Calculated properties

With PET-OMat-S (machine-learned potential), we obtain for Co1 S2 Sr1 (space group P4/nmm) (remark: without LO-TO splitting) a highest Γ-point phonon frequency of 329 1/cm.
With GGA-PBEsol, we obtain for Cl4 Cs2 I2 Te1 (space group I4/m) (remark: without LO-TO splitting) a highest Γ-point phonon frequency of 259 1/cm.
Calculations on O8 Pb2 Sn3 (space group C2/m) with GGA-PBEsol (remark: without LO-TO splitting) yield a highest Γ-point phonon frequency of 582 1/cm.
With MACE-MPA-0 (machine-learned potential), we obtain for B2 Ge1 Hg1 O6 (space group R-3) (remark: without LO-TO splitting) a highest Γ-point phonon frequency of 1164 1/cm.
With PET-OMat-S (machine-learned potential), we obtain for Mn1 Na2 O4 Rb1 (space group I-4) (remark: without LO-TO splitting) a highest Γ-point phonon frequency of 737 1/cm.
With MACE-MPA-0 (machine-learned potential), we obtain for Pd9Ni2S (space group P4/mmm) (remark: without LO-TO splitting) a highest Γ-point phonon frequency of 209 1/cm.
Calculations on Hg1 Li2 S1 Se3 Si1 (space group Cm) with MACE-MPA-0 (machine-learned potential) (remark: without LO-TO splitting) yield a highest Γ-point phonon frequency of 464 1/cm.
With PET-OMat-S (machine-learned potential), we obtain for W4CoP (space group P4/mcc) (remark: without LO-TO splitting) a highest Γ-point phonon frequency of 401 1/cm.
With SOGGA, we obtain for In2Al4As5P (space group P3m1) (remark: without LO-TO splitting) a highest Γ-point phonon frequency of 427 1/cm.
With GGA-PBEsol, we obtain for Al2 Co1 Zn1 (space group Cmcm) (remark: without LO-TO splitting) a highest Γ-point phonon frequency of 384 1/cm.
With PET-OMat-S (machine-learned potential), we obtain for Nb2Rh (space group Fmmm) (remark: without LO-TO splitting) a highest Γ-point phonon frequency of 211 1/cm.
With rVV10, we obtain for Hf1 Li1 Pb1 Rh1 (space group F-43m) (remark: without LO-TO splitting) a highest Γ-point phonon frequency of 344 1/cm.